At the a mean-field microkinetic model on optB88-vdW//rev-vdW-DF2 (worse than guessing on published processes) level, the RhCl3/CH3CH(CH3)OH thermal ALD process for Rh on Rh(111) (doses: 10 Pa for 2 s then 100 Pa for 10 s, with 5 s purges) (remark: this model missed its lab check; unlimited, CVD-like growth from an endless supply of gas) shows a net Rh loading per cycle at T = 300 °C of 2.3 atoms/nm² and a net Rh loading per cycle at T = 400 °C of 54 atoms/nm². At the a mean-field microkinetic model on optB88-vdW//rev-vdW-DF2 (worse than guessing on published processes) level, thermal ALD of RhSi on Si-terminated MnP-type RhSi(011) (axes b < a < c) from RhCp(CO)2, then SiCl4, then H2 (doses: 10 Pa for 2 s then 100 Pa for 10 s then 100 Pa for 10 s, with 5 s purges) (remark: this model missed its lab check; the model has no sink for the precursor's carbon, so any that stays limits growth; self-limited growth, off the film's composition) shows a net Rh loading per cycle at T = 300 °C of 1.0 atoms/nm², a net Si loading per cycle at T = 300 °C of 0.11 atoms/nm², a net Rh loading per cycle at T = 400 °C of 4.0 atoms/nm² and a net Si loading per cycle at T = 400 °C of 0.75 atoms/nm².